* Ba2FeNbO6 (P4/mmm), started as Cm: MACE-MPA-0 (machine-learned potential) energy relative to the P4/mmm structure 0.00 meV/atom
* BiLi (R-3m): LDA (remark: doubtful) energy relative to the P4/mmm structure 43.04 meV/atom
* HfNbO6Pb2 (Fm-3m): r2SCAN+rVV10 (remark: doubtful: it includes the strain energy of another functional's geometry) energy relative to the P4/mmm structure 5.84 meV/atom
* PbTh (Pm-3m): HSE06 (remark: doubtful: it includes the strain energy of another functional's geometry) energy relative to the P4/mmm structure 136.0 meV/atom